vdW-DF3-opt1 predicts that Pt$_{3}$TeS$_{2}$Se$_{3}$ [Cm, no. 8] has a DOS within ~0.2 eV of E$_{F}$ of 0.179 states/eV per atom.
optB88-vdW gives CoB [P-6m2, no. 187] a DOS within ~0.2 eV of E$_{F}$ of 0.442 states/eV per atom and a mean carrier speed at the Fermi energy of 2.155 10⁵ m/s.